First-principles data

Formula	System	Method	Remark	F 1s BE (vs. E_vac of the adsorbate-free surface, one-point calibration to experiment) [eV]
clean GaN(10-10)	F atom (bonded to N of the surface) of reacted SF6 (split into F3S (on N), F (on N) and 2 × F (on Ga)), areal coverage of 1.01 per square nanometer	HSE06 ΔSCF on r2SCAN+rVV10 geometries	its lab check passed, but had no case like this; other products may be lower; less sure, as electrons probably drifted into a level that the hole pulls down	690.63
hydroxylated monoclinic ZrO2(-111), with 4.5 bridging OH per nm²	F atom (in CF; bonded to C) of reacted CF2 (split into CHFO (with OH from the slab, on Zr) and F (on Zr)), coverage 0.75 per nm²	r2SCAN ΔSCF on r2SCAN+rVV10 geometries	its lab check passed, but had no case like this; other products may be lower; less sure, as electrons probably drifted into a level that the hole pulls down	693.42
silicon (111) surface with one CH3 bonded to every outermost atom	F atom (in ClF, which has no bond to the surface; bonded to Cl) of reacted ClF3 (split into ClF (with no bond to the surface), CH3F (with CH3 from the slab, with no bond to the surface) and F (on Si)), areal coverage of 0.87 per square nanometer	HSE06 ΔSCF on r2SCAN+rVV10 geometries	other products may be lower; less sure, as electrons probably drifted into a level that the hole pulls down; a charge-transfer final state, so the main line may lie higher	689.23